In3AuAg3O8 (#2); r2SCAN meta-GGA; mean spins with what they induce (Au) 1 μB
C10H10Br2Cl4N2O2U (#12); r2SCAN+rVV10; hole mass (at 7° from c) 15 m_e; hole mass (along b) 38 m_e; hole mass (at 7° from the normal to the bc plane) 40 m_e
Au5Cu4Pt (#123); r2SCAN meta-GGA; mean interband ε2 from 800 to 2500 nm 20
L10 NiCo (#123); r2SCAN meta-GGA; unscreened plasma energy of free electrons 7.38 eV; least unscreened plasma energy over polarisations 7.14 eV; lowest plasmon 11.81 eV; plasmonic quality −ε1/ε2 at 633 nm 0.39; sunlight absorbed by an opaque piece 29 %; daylight through a 10 nm film 17 %
Pd2CaSiAs (#107); r2SCAN meta-GGA; mean Bader charge (Ca) 1.43 e; mean Bader charge (Pd) -0.56 e; mean Bader charge (Si) 0.58 e; mean Bader charge (As) -0.89 e
half-Heusler TaCoSn (F-43m); r2SCAN meta-GGA; shear modulus 95.5 GPa; Young's modulus 243 GPa; Poisson ratio 0.27; density 11.5 g/cm³; hydrostatic bulk modulus 180 GPa; universal anisotropy index 0.14
Ag2S (#63); r2SCAN meta-GGA; nearest neighbours (Ag–S) 2.42 Å
CsTl2MnBr5 (I4/mcm); r2SCAN+U+rVV10; magnetic moment 0.00 μB per atom
InSn2Sb3 (I4/mmm); r2SCAN+rVV10; nearest neighbours (In–Sb) 3.03 Å; nearest neighbours (Sn–Sb) 3.03 Å
BiSbO3 (#58); r2SCAN+rVV10; elastic constant (C44) 4.0 GPa; elastic constant (C55) 14.2 GPa; elastic constant (C66) 22.0 GPa
Fe2PO4Cl (#15); r2SCAN+U; hole mass (along b) 22 m_e; hole mass (at 14° from a) 46 m_e
AuFe4Ti5 (#123); r2SCAN meta-GGA; nearest neighbours (Ti–Fe) 2.55 Å; nearest neighbours (Ti–Au) 2.85 Å
Ag2CrBr6 (P-1); r2SCAN+U+rVV10; nearest neighbours (Cr–Br) 2.51 Å; nearest neighbours (Ag–Br) 2.69 Å
K2RhH2F8 (P21/c); r2SCAN shifted to the HSE06 gap; refractive index at long wavelengths 1.51; electronic permittivity 2.29; refractive index at 589 nm 1.54; birefringence at long wavelengths 0.074; birefringence at 589 nm 0.099; onset of direct absorption at 1 per μm 2.63 eV
CoFe6Ge (#123); r2SCAN + spin-orbit coupling; magnetic anisotropy constant 0.36 MJ/m³; magnetic anisotropy energy 0.030 meV per magnetic atom; magnetic anisotropy field 0.41 T; magnetic hardness parameter 0.31; bound on the energy product 579 kJ/m³; spin magnetisation 2.18 T
Ni2Co (#11); r2SCAN meta-GGA; nearest neighbours (Co–Ni) 2.44 Å; nearest neighbours (Ni–Ni) 2.45 Å